Simulation summary

Task: estimate the r²SCAN result for Au₅PtCa₆ (space group Cmmm, no. 65).
Answer: bare plasma frequency ωpl 6.14 eV, √⟨v_F²⟩ 7.29 ×10⁵ m/s, ρλ 10.3 ×10⁻¹⁶ Ω m², minimum plasma energy ħω_p 6.10 eV, highest plasma frequency ωp in any direction 6.17 eV and ρλ product along the best axis 10.3 ×10⁻¹⁶ Ω m²

Task: estimate the r²SCAN result for IrScH₃ (space group Cmcm, no. 63).
Answer: bare plasma frequency ωpl 4.17 eV, √⟨v_F²⟩ 7.58 ×10⁵ m/s, ρλ 22.6 ×10⁻¹⁶ Ω m², minimum plasma energy ħω_p 1.01 eV, highest plasma frequency ωp in any direction 7.05 eV and ρλ product along the best axis 7.97 ×10⁻¹⁶ Ω m²

Task: estimate the r²SCAN result for Sc2NiGa8 (space group P4/mmm).
Answer: bare plasma frequency ωpl 5.44 eV, √⟨v_F²⟩ 7.51 ×10⁵ m/s, ρλ 13.2 ×10⁻¹⁶ Ω m², minimum plasma energy ħω_p 3.70 eV, highest plasma frequency ωp in any direction 6.12 eV and ρλ product along the best axis 10.7 ×10⁻¹⁶ Ω m²

Task: estimate the r2SCAN+rVV10 result for GaCu₂AgTe₄ (space group I4̄2m, no. 121).
Answer: bare plasma frequency ωpl 3.55 eV, √⟨v_F²⟩ 4.59 ×10⁵ m/s, ρλ 19.7 ×10⁻¹⁶ Ω m², minimum plasma energy ħω_p 3.51 eV, highest plasma frequency ωp in any direction 3.63 eV and ρλ product along the best axis 18.6 ×10⁻¹⁶ Ω m²